First-principles data

HSE06 hybrid DFT run on Be_Si at the GaP/Si(001) heterointerface, 1.69×10¹⁴ cm⁻² finished: E(impurity at interface) − E(impurity in bulk Si) = -1.20 eV
r2SCAN meta-GGA run on Pt in place of Ti at the interface of C49-TiSi2(021) on Si(110), 1.19×10¹⁴ per cm² (remark: another sort of site lies lower; a nearly equal site gives another shift; the contact is strongly strained; an idealized interface; this method failed its lab check) finished: interface segregation energy relative to bulk C49-TiSi2 = -1.84 eV